Computed values

Crystal & Space group & Functional & Remark & ΔE_mix vs. I4mm HfTiV2Ge2 and I4mm HfCoV2Ge2 [meV per atom] \\
\hline
orthorhombic Hf2TiCoV4Ge4 & Amm2, no. 38 & DFT (r2SCAN) & doubtful: the cell and its end members may not have kept one structure & 20.95 \\